CdI2-type germanium diiodide, (0001) face, I-terminated, with Ge beneath | r²SCAN+rVV10 | E$_{surf}$: 0.12 J m⁻²
Ti5RhSb2 (space group I4/mcm), (101) surface, ending in half a plane of TiRh over Ti | r2SCAN | E$_{surf}$: 1.58 J m⁻²
Sn$_{2}$NiCa (space group Cmcm), (010) face, Ca-terminated, with 2 Sn beneath | r2SCAN | E$_{surf}$: 0.64 J m⁻²
Sr2ZnHfS5 (space group Cmc21), (100) surface, ending in Sr2ZnHfS5 over Sr2ZnHfS5 | r2SCAN | E$_{surf}$: 0.84 J m⁻²
Pd$_{5}$MnS (space group P4/mmm), (001) face, terminated by a half-occupied layer of S, with 2 Pd beneath | r2SCAN | E$_{surf}$: 0.83 J m⁻²
TaMn$_{2}$Se$_{6}$ (space group C2/m), (40-1) face, terminated by Se (out of MnSe), with Mn (out of MnSe) and Se beneath | r²SCAN+rVV10 | E$_{surf}$: 0.32 J m⁻²
rock-salt EuS (space group Fm-3m), (110) surface, ending in half a plane of EuS over EuS | r²SCAN+rVV10 | E$_{surf}$: 1.01 J m⁻²
Fe$_{7}$P$_{6}$O$_{24}$ (space group P-1), (001) face, O-terminated, with FeO beneath | r²SCAN+U | E$_{surf}$: 0.63 J m⁻²
cubic V$_{4}$GaSe$_{8}$, (100) face, terminated by 4 Se, with 2 V beneath | r2SCAN | E$_{surf}$: 0.14 J m⁻²
manganese(III) hydrogen pyrophosphate (space group P2$_{1}$/c), (100) face, Mn-terminated, with a half-occupied layer of O, a half-occupied layer of O and PO beneath | r²SCAN+U | E$_{surf}$: 0.52 J m⁻²
Fe$_{5}$O$_{8}$ (space group C2/m), (100) face, Fe-terminated, with 2 O beneath | r2SCAN | E$_{surf}$: 0.97 J m⁻²
Sr3ScCrO6 (space group R-3c), (11-20) surface, ending in 2 Sr over 2 O | r²SCAN+U | E$_{surf}$: 1.10 J m⁻²
orthorhombic ZWP, (010) face, terminated by 2 O, with 2 O (out of WO$_{2}$), W (out of WO$_{2}$) and 2 P beneath | r2SCAN | E$_{surf}$: 1.05 J m⁻²
Zn$_{2}$Ho (space group Imma), (001) face, terminated by 2 Zn, with Ho beneath | r2SCAN | E$_{surf}$: 1.52 J m⁻²
CdSrGe (space group Pnma), (100) face, Sr-terminated, with Cd beneath | r2SCAN | E$_{surf}$: 0.74 J m⁻²
Ni$_{8}$Co (space group I4/mmm), (100) face, terminated by 3 Ni, with CoNi$_{2}$ beneath | r2SCAN | E$_{surf}$: 2.55 J m⁻²
MoMnSr$_{2}$O$_{6}$ (space group I4/m), (001) face, terminated by a half-occupied layer of Sr, with O beneath | r²SCAN+U | E$_{surf}$: 1.11 J m⁻²
Mn$_{3}$Rb$_{2}$O$_{4}$ (space group C2/c), (20-1) face, O-terminated, with MnO beneath | r²SCAN+U | E$_{surf}$: 0.63 J m⁻²
C49 zirconium disilicide, (021) face, Si-terminated, with Si and Zr beneath | r2SCAN | E$_{surf}$: 1.44 J m⁻²
CuZr$_{4}$O$_{2}$ (space group Cmcm), (130) face, Cu-terminated, with Zr beneath | r2SCAN | E$_{surf}$: 1.62 J m⁻²
PbSe3 (space group P21/m), (10-1) surface, ending in Se over Se and Pb | r²SCAN+rVV10 | E$_{surf}$: 0.25 J m⁻²
AuLa$_{3}$SiS$_{7}$ (space group P6$_{3}$), (11-20) face, La-terminated, with S, La and 2 S beneath | r2SCAN | E$_{surf}$: 0.83 J m⁻²
Ga$_{3}$NbZr$_{4}$ (space group I4/mcm), (101) face, Zr-terminated, with Ga beneath | r2SCAN | E$_{surf}$: 1.91 J m⁻²
double perovskite InBa$_{2}$SbO$_{6}$, (110) face, terminated by 2 O, with Ba$_{2}$InSbO$_{2}$ beneath | r2SCAN | E$_{surf}$: 1.49 J m⁻²
NaMn2H2Si3BO11 (space group P-1), (01-1) surface, ending in O over H (out of HO), O, H, O (out of HO) and SiO | r²SCAN+U | E$_{surf}$: 0.82 J m⁻²
CsFe$_{3}$Se$_{2}$O$_{6}$F$_{6}$ (space group P-3m1), (10-12) face, F-terminated, with O beneath | r²SCAN+U | E$_{surf}$: 0.52 J m⁻²
cubic perovskite cesium strontium fluoride, (110) face, terminated by a half-occupied layer of F, with CsSrF beneath | r2SCAN | E$_{surf}$: 0.45 J m⁻²
Ni$_{3}$Mo$_{2}$O$_{11}$Se (space group P-1), (010) face, terminated by a half-occupied layer of O, with Se beneath | r²SCAN+U | E$_{surf}$: 0.61 J m⁻²
Mo$_{2}$EuTlO$_{8}$ (space group P4/nnc), (101) face, terminated by a half-occupied layer of Tl, with O beneath | r2SCAN | E$_{surf}$: 0.38 J m⁻²
TiTl$_{2}$F$_{6}$ (space group P-3m1), (10-10) face, Tl-terminated, with F beneath | r2SCAN | E$_{surf}$: 0.17 J m⁻²
Cu$_{2}$YGe$_{2}$ (space group I4/mmm), (101) face, terminated by a half-occupied layer of Y, with Cu beneath | r2SCAN | E$_{surf}$: 1.41 J m⁻²
RuRhS$_{4}$ (space group P2$_{1}$/c), (001) face, terminated by 2 S, with RhRu beneath | r2SCAN | E$_{surf}$: 0.70 J m⁻²